[PBEsol] hydroxylated (101) face of α-cristobalite SiO₂ with 4.9 OH nm⁻² present as single silanols, band of the Si-O stretch of O bonded to Hf and Si (mixed with the antisymmetric Hf-O stretch of O bonded to Hf and Si; the lower in wavenumber of 2 such; one mode per cell) at the reacting site after the step Hf-O-H* + SiCl4 → Hf-O-SiCl3* + HCl (earlier: HfCl4 binds at O-H and loses Cl as HCl, then H2O replaces the grafted group's Cl with OH, releasing HCl (three times)), 1.6 nm² cell (remark: not checked against measurements; another conformer than in r2SCAN+rVV10; a dipole slope is far from the other methods'; the product may have lower forms; rough, from few k-points): infrared band strength per cell, summed over the two in-plane axes = 25 km/mol
[PBEsol] Si(111), with one H on each top Si atom, band of the skeletal bend at Mo bonded to Cl, two O and Si (mixed with the motion of the slab's own bonds; one mode per cell) at the reacting site after the step Si-H* + MoO2Cl2 → Si-MoO2Cl* + HCl, 1.2 nm² cell (remark: not checked against measurements; the product may have lower forms; less sure, as it couples to atoms that were held; rough, from few k-points): infrared band strength per cell, summed over the two in-plane axes = 1.4 km/mol
[rev-vdW-DF2] hydroxyl-terminated α-Al₂O₃(0001) (15.3 μ-OH/nm²), band of the C-H stretch of CH bonded to two C and Ru (5 modes per cell) at the reacting site after the step O-H* + RuCp2 → O-Ru(C5H5)* + CpH, 1.4 nm² cell (remark: not checked against measurements; the product may have lower forms): per-cell infrared absorption intensity for light polarized normal to the surface = 5.6 km/mol
[rev-vdW-DF2] β-Si₃N₄(0001) (NH₂: 6.0 nm⁻², NH: 6.0 nm⁻²), band of the Si-N stretch of NH2 bonded to Si (mixed with the motion of the slab's own bonds; one mode per cell) at the reacting site before the step N-H* + SiHCl3 → N-SiHCl2* + HCl, 1.5 nm² cell (remark: not checked against measurements): per-cell infrared absorption intensity for light polarized normal to the surface = 17 km/mol
[PBEsol] amorphous InGaZnO₄ surface model (OH coverage = 6.9 nm⁻²), band of the symmetric Si-O stretch of O bonded to Ga and Si (mixed with the Ga-O stretch of O bonded to Ga and Si; one mode per cell) at the reacting site after the step O-H* + O-Si(SiCl3)Cl2* → (O)2Si(SiCl3)Cl* + HCl (earlier: Si2Cl6 binds at O-H and loses Cl as HCl; SiCl3 = trichlorosilyl), 1.2 nm² cell (remark: not checked against measurements; one small patch, and a learned potential made the glass; another conformer than in r2SCAN+rVV10; a dipole slope is far from the other methods'; the product may have lower forms): per-cell infrared absorption intensity for light polarized normal to the surface = 150 km/mol
[PBEsol] bare ruthenium (0001) substrate, band of the symmetric N-C stretch of CH3 bonded to N (one mode per cell) at the reacting site before the step SiMe3* → SiMe2* + Me* (earlier: SiMe3(NMe2) dissociates at its bond to NMe2), 1.0 nm² cell (remark: not checked against measurements): per-cell infrared absorption intensity for light polarized normal to the surface = 2.8 km/mol
[r²SCAN+rVV10] hydroxylated monoclinic HfO2(-111), with 2.3 terminal OH and 2.3 bridging OH per nm², band of the bend of OH bonded to two Hf (the 3rd highest in wavenumber of 4 such; one mode per cell) at the reacting site after the step O-H* + SiCl4 → O-SiCl3* + HCl, 1.3 nm² cell (remark: not checked against measurements; the product may have lower forms; less sure, as it couples to atoms that were held): per-cell infrared absorption intensity for light polarized normal to the surface = 14 km/mol